Formula & Symmetry & Case & Method & Result \\
\hline
tetragonal ScNbSb & I4/mmm & - & r2SCAN+rVV10 & elongation of the equilibrium shape 1; flatness of the equilibrium shape 1.45; share of the equilibrium shape on its main form of face 33 %; mean surface energy of the equilibrium shape 1.41 J/m²; formation energy of a 5 nm particle -0.482 eV per atom; sphericity of the equilibrium shape 0.90 \\
monoclinic CsAg$_3$Te$_2$ & C2/m & Te vacancy defect & the study of a defect in HSE06 (with r2SCAN+rVV10's lattice and size correction) & distance of the anion vacancy's deepest level from a band edge, by HSE06 0.02 eV; defect's donor level by HSE06, below the conduction-band bottom 1.10 eV \\